Computed values

Calculations on WCS [#12] with DFT-r2SCAN yield a density of states within about 0.2 eV of the Fermi energy of 0.380 states/eV per atom.